Computed values

PBE+D3 predicts that B1 sodium chloride has a calculated energy band gap of 5.12 eV. As measured, it has a band gap of 8.5 eV (rock-salt, approximate).

MACE-MPA-0 (machine-learned potential) gives the Nb-Au compound NbAu (space group Pm3̄m, no. 221) a ΔE_mix vs. Im3̄m Nb and Im3̄m Au of 111.3 meV per atom.

PBE gives an Al dopant on a Si site (next to 2 Co and 2 Ni) in CoNi₂Si₆ (cobalt nickel silicide) (space group Immm, no. 71) (1 in 24) (remark: doubtful: it includes the strain energy of another functional's geometry) a substitution energy E_sub of -0.40 eV.

PBEsol+D3(BJ) gives Mg₂Sr Laves phase (remark: doubtful: it includes the strain energy of another functional's geometry) a formation energy from the elements of -0.10 eV/atom. Experimentally, it has a formation enthalpy of -21.3 kJ/mol (MgZn2 type (C14), 298 K).

PBE gives the (110) surface of Ta₅As₄ (tantalum arsenide) (space group I4/m, no. 87) (20.8 Å film) a work function of 4.00 eV.

LDA predicts that a 2D form of CuSnO₂ (copper tin oxide) (space group P4mm, no. 99) (3 layers) has a density of states within about 0.2 eV of the Fermi energy of 0.344 states/eV per atom.

PBE+D3(BJ) predicts that a P dopant on a S site in HfSTe (space group P3m1, no. 156) (1 in 9) has a density of states within about 0.4 eV of the Fermi energy of 0.186 states/eV per atom.

PBE gives a (001)-oriented ClNaO₃ surface (space group P2₁/m, no. 11) (18.7 Å film) a valence band maximum below the vacuum level of 6.74 eV.